rVV10 predicts that AlBr6Rh (space group C2) has an E_f of -1.06 eV per atom.